DFT results

[PBEsol] rock-salt BaO [Fm-3m]: Voigt–Reuss–Hill shear modulus = 37.74 GPa, Hill-averaged Young's modulus = 97.55 GPa, C11 = 136.7 GPa, C12 = 49.23 GPa, C44 = 34.20 GPa, Γ-point frequency of the computational cell's topmost phonon branch = 166.6 cm^-1; vs measured: shear modulus 36.7 GPa, C11 122 GPa (cubic, single crystal, 298 K), C12 48.1 GPa (single crystal, 293 K, ultrasonic), C44 34.4 GPa (cubic, single crystal, 298 K)
[PET-OMAD-S (machine-learned potential)] LaRu2P2 [I4/mmm]: Voigt–Reuss–Hill shear modulus = 64.71 GPa, Hill-averaged Young's modulus = 162.2 GPa, C11 = 287.4 GPa, C12 = 114.6 GPa, C13 = 58.05 GPa, C33 = 103.6 GPa
[PET-OMAD-S (machine-learned potential)] B2 IrAl [Pm-3m], at 10 GPa: Voigt–Reuss–Hill shear modulus = 133.7 GPa, Hill-averaged Young's modulus = 345.4 GPa, C11 = 419.9 GPa, C12 = 204.3 GPa, C44 = 154.4 GPa, Poisson's ratio (Voigt–Reuss–Hill average) = 0.292
[PET-OMAD-S (machine-learned potential)] rock-salt calcium monoselenide [Fm-3m]: Voigt–Reuss–Hill shear modulus = 32.33 GPa, Hill-averaged Young's modulus = 79.14 GPa, C11 = 111.3 GPa, C12 = 16.01 GPa, C44 = 24.83 GPa, Poisson's ratio (Voigt–Reuss–Hill average) = 0.224